Crystal	System	Theory	Remark	Aluminum 2p3/2 core-electron binding energy shift (ΔCEBE) from the same level in the substrate [eV]
Al2O3 (amorphous, 7.2 surface OH per nm²)	surface Al atom (bonded to 5 O, and to N of the adsorbate; 1.9 Å below the adsorbate-free surface's top heavy atom) beside intact adsorbed HNEtMe, coverage 0.90 × 10¹⁴ cm⁻²	PBEsol ΔSCF on r2SCAN+rVV10 geometries	one small patch, and a learned potential made the glass; the surface is metastable, as it has a lower form	0.43